Computed values

When Cs₂UI₅Br in I4mm, tetragonal is calculated with DFT-PBEsol, the maximum local spin moment is 1.960 μ_B and the alloy formation enthalpy from the Fm-3m parent compounds Cs₂UBr₆ and Cs₂UI₆ is 1.161 meV atom⁻¹.